Simulation summary

Crystal  Symmetry  System  Method  Formation energy [eV per atom]
cubic Cs4SiTe4  P-43n, cubic  -  r2SCAN  -1.06
orthorhombic ZrSi3  Cmcm, orthorhombic  spin polarisation off  r2SCAN  -0.29
monoclinic MgScSbO5  P21/c, monoclinic  -  r2SCAN+rVV10  -2.73
trigonal Al4SiC2  P3, trigonal  -  r2SCAN  -0.02
SmScFe2Si2  P4/nmm  -  r2SCAN  -0.54
tetragonal La4YTi4N10  I4/mmm, tetragonal  -  r2SCAN  -1.72
rhombohedral Ca3NiSi6  R3m, rhombohedral  -  r2SCAN  -0.48
SrYGaTe4  C2/m  -  r2SCAN  -1.32